Simulation summary

When PtNi2Fe5 (Pm, No. 6) (at p = 6 GPa) is calculated with rVV10, the magnetic moment is 1.7 μB per atom.
We ran DFT (LDA) on SrCo2P2 (I4/mmm) (+1.6% uniaxial strain along [001]) and found that its magnetic moment is 0.0 μB per atom.